Simulation summary

## BaSi (space group Cmcm), (010) surface
DFT (PBE) results
work function: 1.64 eV

## Ca3Al2P4 (space group C2/c)
r2SCAN meta-GGA results
theoretical density: 2.47 g/cm^3
E_hull (compound itself excluded from the hull): -35 meV per atom
cohesive energy: 4.19 eV/atom
experiment: density = 2.474 g/cm³ (monoclinic, 200 K, calculated from X-ray cell)

## SiGe/Si2Ge5Sn heterostructure (ε = −0.6% in Si2Ge5Sn)
VASP (LAK) results
remark: positive if it keeps its carrier in the second material
VBM offset: 0.190 eV
offset between the conduction band minima: -0.0448 eV

## demartinite (K2SiF6)
an estimate of Eu²⁺'s light (r2SCAN+U ΔSCF and a learned potential's force constants, scaled to measurement) results
estimated photon energy of the 5d–4f luminescence of divalent europium: 3.56 eV

## rhodium on a film of 2 AlP atomic layers on (110)-oriented GaP
Our DFT code (r2SCAN) results
Schottky barrier height for electrons: 1.61 eV

## ScGeSbO6 (space group P-31c)
r2SCAN meta-GGA results
formation enthalpy: -2.29 eV/atom

## LiB2PS2 (space group I-4m2), point defect Be_{B}
r2SCAN+rVV10, against HSE06's band edges results
dopant acceptor level above the VBM: 0.09 eV
deepest defect transition level, from the nearer of the VBM and CBM: 0.09 eV

## AuGaO2 (space group P6_3/mmc)
HSE06 hybrid DFT results
calculated smallest valence-to-conduction band separation at the same k-point: 2.64 eV

## weberite Cd2Sb2O7
HSE06 hybrid DFT results
calculated smallest valence-to-conduction band separation at the same k-point: 2.60 eV

## CaBiO2Br (space group Cmcm)
r2SCAN meta-GGA results
theoretical density: 6.04 g/cm^3
cohesive energy: 4.39 eV/atom

## Te5O12F6 (space group P-3), (0001) surface
r2SCAN+rVV10 results
E_vac − E_VBM (semilocal DFT): 9.93 eV
electron affinity at the semilocal level: 7.36 eV

## β-ZrNiH (space group Cmcm), (0 1 0) surface, without spin polarization
r2SCAN meta-GGA results
surface energy per unit area: 1.69 J m⁻²